Calculated properties

Compound; Symmetry; Case; Theory; Lowest optical phonon at the zone centre (negative if imaginary) [cm⁻¹]
Ca2Ge4Se3S3; P2/m; -; SevenNet-l3i5 (machine-learned potential); -96.76
Ni7InO12; Im-3; -; CHGNet 0.3.0 (machine-learned potential); -110.9
ordered Ta0.5Nb0.5W3; P4/mmm; -; HSE06; 130.7
LiAlS2 (lithium aluminum disulfide); R-3m; -; PBEsol+U; -155.2
In3AlSb2As2; P3m1; -; PET-MAD-S 1.6 (machine-learned potential); 32.72
Ba5LiZn4; P4/mmm; -; PET-MAD-S 1.6 (machine-learned potential); 26.42
CH4; I-43m; at 0.5 GPa; PET-MAD-S 1.6+D3(BJ) (machine-learned potential); 187.2
RbCN; Pmmn; -; MACE-MPA-0 (machine-learned potential); 40.50